First-principles data

Compound, Space group, Functional, Result
monoclinic Sc6CO3N2, C2/m, r²SCAN, occupation n_3d per Sc atom 1.6; mean energy of the filled scandium 3d states measured from the Fermi level -4.13 eV; occupation n_2p per C atom 3.5; mean energy of the filled carbon 2p states measured from the Fermi level -2.89 eV; occupation n_2p per O atom 5.0; mean energy of the filled oxygen 2p states measured from the Fermi level -6.52 eV
NaScP2O7, P21/c, r²SCAN, bulk modulus 61 GPa
cubic KBaCoH6, F-43m, r2SCAN shifted to the HSE06 gap, long-wavelength index of refraction 1.78; high-frequency relative permittivity 3.18; refractive index at 589 nm 1.82; V-number 34; photon energy hν at the 1 per micron onset of direct absorption 4.45 eV; theoretical absorption edge offset above Eg 0.15 eV
rhombohedral Cs3CeDy3Se8, R-3m, r2SCAN+rVV10 shifted to the HSE06 gap, long-wavelength index of refraction 2.28; high-frequency relative permittivity 5.18; refractive index at 589 nm 2.53; double refraction at long wavelengths 0.172; Δn(589 nm) 0.356; photon energy hν at the 1 per micron onset of direct absorption 2.28 eV
monoclinic TiAu6Al, C2/m, r²SCAN, ρλ along the worst axis 43.9 ×10⁻¹⁶ Ω m²
cubic ScZrIrPd, F-43m, r²SCAN, R(450 nm) 30 %; R(550 nm) 41 %; R(633 nm) 57 %; R(650 nm) 58 %
orthorhombic SrLaCuAlO5, Pbcm, r2SCAN+U, EFG Vzz (Al) -1.60 ×10²¹ V/m²; Al quadrupolar asymmetry parameter ηQ 0.62; magnitude of CQ(Al) 5.68 MHz; highest nuclear quadrupole resonance frequency of aluminum 1.60 MHz
orthorhombic K3ScP2, Ibam, r2SCAN+rVV10, electron effective mass along [100] 0.56 m0; electron m* (∥ b) 0.71 m0; me* along c 0.74 m0
La4Ag3, I4/mmm, r²SCAN, distance between nearest silver atoms 3.07 angstrom; nearest-neighbour bond length d(La–Ag) 3.16 angstrom
monoclinic Na2PmYTe4, P2/m, r2SCAN+rVV10, n-type DOS effective mass 1.1 m0; conduction-band effective DOS at 300 K 2.8e+19 cm⁻³; E_CB2 − E_CB1 0.01 eV; valence-band hole effective mass 0.56 m0; hole DOS mass mdh 1.0 m0; valence band effective density of states Nv at 300 K 2.5e+19 cm⁻³
tetragonal BaIn2Ga2, I4/mmm, r²SCAN, mean imaginary part of the interband dielectric function from 800 to 2500 nm 31
tetragonal Ca2YW2O8(AsO4), I41/a, r²SCAN, occupation n_4p per As atom 1.2; occupied As 4p band center relative to the valence band maximum -4.50 eV; occupation n_2p per O atom 4.9; occupied O 2p band center relative to the valence band maximum -2.12 eV
rhombohedral AuAlS2, R-3m, r²SCAN, Pugh's ductility index (B/G) 2.68; longitudinal speed of sound 4.62 km/s; sound velocity vT (shear mode) 2.31 km/s; average acoustic velocity 2.59 km/s; T_Debye 287 K; glass limit of κ_lat 0.71 W/(m·K)
tetragonal CoRu4Ga5, P4/mmm, r²SCAN, net magnetization 0.00 μB/atom
tetragonal RbNi(CN)2Cl, I4/mmm, r²SCAN, average electron effective mass 6.80 m0
triclinic C22H18CuLu2N2O18, P-1, r2SCAN+rVV10, mean local plus induced spin moment per Cu atom 1 μ_B
monoclinic NaAlUO5, C2/c, r²SCAN, effective hole mass along a direction tilted 16° from the c axis 2.7 m0; hole effective mass along b 4.0 m0; hole effective mass mh* at 16° from the (100) normal 7.1 m0
hexagonal La3Mg3PdPt2, P-62m, r²SCAN, C11 94.1 GPa; C12 50.8 GPa; C13 62.5 GPa; C33 107 GPa; C44 32.2 GPa
Li8TaNb7O24, R3, r²SCAN, Pugh's ductility index (B/G) 1.69; longitudinal speed of sound 6.52 km/s; sound velocity vT (shear mode) 3.75 km/s; average acoustic velocity 4.17 km/s; T_Debye 565 K; glass limit of κ_lat 1.6 W/(m·K)
CaAu2In2, Pnma, r²SCAN, volume per atom 23.6 Å³ per atom
orthorhombic Ac2Ir5B4, Fmmm, r²SCAN, intraband plasma frequency 2.79 eV; Fermi velocity vF (rms) 4.49 ×10⁵ m/s; product of electrical resistivity ρ and carrier mean free path λ 30.4 ×10⁻¹⁶ Ω m²; min. plasma freq. 1.62 eV; largest principal value of ωp 4.07 eV; ρ0λ along the best axis 15.4 ×10⁻¹⁶ Ω m²
triclinic C24H26Cd2N4O10, P-1, r2SCAN+rVV10, occupation n_2p per N atom 3.8; occupied N 2p band center relative to the valence band maximum -5.10 eV; occupation n_1s per H atom 0.6; occupied H 1s band center relative to the valence band maximum -5.48 eV; occupation n_4d per Cd atom 10; occupied Cd 4d band center relative to the valence band maximum -6.56 eV
monoclinic Mg2Pd2Zn3, C2/m, r²SCAN, C11 140 GPa; C12 86.6 GPa; C13 58.9 GPa; C22 129 GPa; C23 99.7 GPa; C33 153 GPa
Hf2CoRhSb2, Pm, r²SCAN, n-type DOS effective mass 1.6 m0; conduction-band effective DOS at 300 K 5.1e+19 cm⁻³; E_CB2 − E_CB1 0.15 eV; valence-band hole effective mass 0.78 m0; hole DOS mass mdh 1.3 m0; valence band effective density of states Nv at 300 K 3.6e+19 cm⁻³